{"compound": "Si3N4", "system": "N knock-on, β phase of Si3N4, site off the 3-fold axes coordinated by 3 Si, 182 atoms, T = 0 K, one 29.7 eV recoil event along [-0.5 1 -0.5 -0.02] at 62° to a bond vector from the site, aimed 0.0 Å wide of the N atom 4.8 Å ahead", "method": "r2SCAN molecular dynamics", "number of vacant N sites left": 1, "number of vacant Si sites left": 0.00, "number of atoms left out of place (interstitial, shifted or on another element's site)": 2, "number of atoms that took a like atom's site": 0.00, "final distance of the struck atom from its site [Å]": 2.5}